Formula & Symmetry & System & Functional & Result \\
\hline
Sc4TiS8 & R-3m & - & r2SCAN, at 300 K with vibrations & volume at 300 K with vibrations by r2SCAN 20.94 Å³ per atom \\
W5Mo7 & P2/m & - & r²SCAN & net magnetic moment 0.0 μB per atom \\
SrZnNi3O8 & R-3m & temperature: 300 & Boltzmann equation in PET-OMat, on a structure that the potential relaxed and DFT didn't & mean lattice thermal conductivity at 300 K by the Boltzmann equation in a learned potential 5.40 W/(m K); lattice thermal conductivity in its best direction at 300 K by the Boltzmann equation in a learned potential 6.20 W/(m K); lattice thermal conductivity in its worst direction at 300 K by the Boltzmann equation in a learned potential 3.79 W/(m K); ratio of the best direction's lattice thermal conductivity to the worst's at 300 K by the Boltzmann equation in a learned potential 1.64; mean lattice thermal conductivity with one isotope of each element at 300 K by the Boltzmann equation in a learned potential 5.48 W/(m K); mean width of the phonons, as a share of their frequency, at 300 K by the Boltzmann equation in a learned potential 1.77 % \\
Hf3ZrO8 & I-42m & - & r²SCAN & lattice thermal conductivity in its best direction at 300 K by the Boltzmann equation in r2SCAN 3.26 W/(m K) \\